DFT results

r²SCAN+rVV10//rev-vdW-DF2 run on the reaction Ru(C2H5)Cl3* → RuCl3* + C2H5* on Ru(0001) (remark: the same calculation in rev-vdW-DF2 missed its lab check; further bonds break past the saddle) finished: forward barrier E_a,fwd, referenced to the adsorbed reactant = 0.56 eV
optB88-vdW//rev-vdW-DF2 run on CH2CHO(ads) → CH2CO(ads) + H(ads) on the Mo(110) surface (remark: the same calculation in rev-vdW-DF2 missed its lab check) finished: forward barrier E_a,fwd, referenced to the adsorbed reactant = 0.59 eV